First-principles data

We ran DFT (PBE) on Cs2PbSnCl6 (P4/mmm) (+0.75% shear strain between [110] and [001]) and found that its hole mass (harmonic mean over directions) is 0.161 m_e, its energy relative to the unstrained cell is 0.032 meV/atom and its shear stress is 0.041 GPa.
We ran DFT (PBEsol) on AlGa3In4N8 (P-4) ((001) biaxial strain, ε = +1%) and found that its hole mass (harmonic mean over directions) is 0.205 m_e, its energy relative to the unstrained cell is 1.408 meV/atom and its mean in-plane stress, positive in tension is 1.779 GPa.
When KLaSn2O6 (I-42m) is calculated with DFT (PBEsol) (remark: doubtful), the hole mass (harmonic mean over directions) is 1.372 m_e.
When Zn3MgSeTe3 (P3m1) (external pressure of 3 GPa) is calculated with DFT (r2SCAN), the hole mass (harmonic mean over directions) is 0.336 m_e.
When ordered In0.625Ga0.375S (C2) is calculated with DFT (PBEsol), the hole mass (harmonic mean over directions) is 0.343 m_e.
In experiments on PbS (Fm-3m), the hole mass is 0.1 m_e (approximate). We ran r²SCAN+rVV10 on lead monosulfide (Cmcm) and found that its hole mass (harmonic mean over directions) is 0.220 m_e.
When Al2GaAs3 (Cc) is calculated with PBE+D3(BJ), the hole mass (harmonic mean over directions) is 0.190 m_e.
When ordered Ti0.25Zr0.75O2 (I4/mmm) (same cell size and shape as HfZr3O8) is calculated with DFT (r2SCAN) (remark: doubtful), the hole mass (harmonic mean over directions) is 0.713 m_e.